First-principles data

With r²SCAN+D3(BJ), we obtain for AlBiSe (P21/m) (-1.2% uniaxial strain along [010]) a minimum optical phonon frequency ω_min at the Γ point (imaginary modes negative) of 50.11 cm⁻¹. With SevenNet-l3i5 (machine-learned potential), we obtain for Lu2In (P63/mmc, hexagonal) (in the unit cell of Y2In) a minimum optical phonon frequency ω_min at the Γ point (imaginary modes negative) of 32.16 cm⁻¹. Calculations on Hg3Zn3SeTe5 (P3m1, trigonal) with DFT-PBEsol yield a minimum optical phonon frequency ω_min at the Γ point (imaginary modes negative) of 16.72 cm⁻¹, an orientation-averaged phonon thermal conductivity at 300 K of 0.813 W/mK, a 300 K lattice thermal conductivity (LTC) transverse to the c axis of 0.986 W/mK and an orientation-averaged phonon thermal conductivity at 300 K for isotopically pure material of 0.820 W/mK. With HSE06+D3(BJ), we obtain for TiSnPtS6 (R3) (-1.2% biaxial strain in the (0001) plane) a minimum optical phonon frequency ω_min at the Γ point (imaginary modes negative) of -68.65 cm⁻¹. Calculations on Co2Ir (P-6m2, hexagonal) (in the unit cell of Ru2Ir) with DFT-PBEsol yield a minimum optical phonon frequency ω_min at the Γ point (imaginary modes negative) of 48.85 cm⁻¹. Calculations on CeAgGe (P63mc, hexagonal) with DFT-PBEsol yield a minimum optical phonon frequency ω_min at the Γ point (imaginary modes negative) of 64.71 cm⁻¹. Calculations on ZrN (zirconium mononitride) (P-62m, hexagonal) with DFT-PBEsol yield a minimum optical phonon frequency ω_min at the Γ point (imaginary modes negative) of 144.0 cm⁻¹. With DFT-PBEsol, we obtain for ZnSe (zinc(II) selenide) (R3m, rhombohedral) (in the unit cell of ZnS) a minimum optical phonon frequency ω_min at the Γ point (imaginary modes negative) of 26.84 cm⁻¹, an average ε∞ of 7.124, an orientationally averaged refractive index in the long-wavelength limit of 2.669 and a double refraction (ne − no) of 0.022. In the lab, unstrained ZnSe (F-43m) shows an electronic permittivity of 6.1 (300 K). In the lab, unstrained ZnSe (cubic, F-43m) shows a refractive index of 2.6 (single crystal, at 633 nm). Calculations on MnCo2CuN (P4/mmm) with DFT-r2SCAN yield a minimum optical phonon frequency ω_min at the Γ point (imaginary modes negative) of 162.6 cm⁻¹. Calculations on CsAgSnCl6 (P312) with DFT-PBEsol yield a minimum optical phonon frequency ω_min at the Γ point (imaginary modes negative) of 21.17 cm⁻¹. With DFT-PBEsol, we obtain for fluorite calcium fluoride ([110], [001] shear strain component = +3.38%) a minimum optical phonon frequency ω_min at the Γ point (imaginary modes negative) of 232.7 cm⁻¹, an average ε∞ of 2.324 and an orientationally averaged refractive index in the long-wavelength limit of 1.525. As measured, unstrained CaF2 (Fm-3m) has an electronic permittivity of 2.05 and a refractive index of 1.4 (average value). With DFT-PBEsol, we obtain for NiGe (nickel germanide) (P213, cubic) a minimum optical phonon frequency ω_min at the Γ point (imaginary modes negative) of 81.89 cm⁻¹. Calculations on AgPdSn (Imm2, orthorhombic) with PET-OMat-S (machine-learned potential) yield a minimum optical phonon frequency ω_min at the Γ point (imaginary modes negative) of 102.1 cm⁻¹. Calculations on BaCu2Si2N (I4/mmm, tetragonal) with vdW-DF3-opt2 yield a minimum optical phonon frequency ω_min at the Γ point (imaginary modes negative) of 92.48 cm⁻¹. Calculations on C2H3AgClN (P21/m, monoclinic) (under 4.5 GPa pressure) with PET-OMat-S+D3(BJ) (machine-learned potential) yield a minimum optical phonon frequency ω_min at the Γ point (imaginary modes negative) of 42.04 cm⁻¹. Calculations on K2VCl3F (Immm, orthorhombic) with PET-OMat-S (machine-learned potential) (remark: not the ground state) yield a minimum optical phonon frequency ω_min at the Γ point (imaginary modes negative) of 53.81 cm⁻¹.